Computed values

BaMn2Zn3 (Cmcm) / DFT-PBE / lattice constant a 10.92 Å / lattice constant b 8.507 Å / lattice constant c 5.309 Å
Cu3ZnV8O16 (C2) / PBE+U / lattice constant a 8.530 Å / lattice constant b 8.625 Å / lattice constant c 8.472 Å / β of the conventional cell 90.30 °